Simulation summary

When triclinic InSe₃ (space group No. 1) is calculated with HSE06, the computed Eg is 1.40 eV.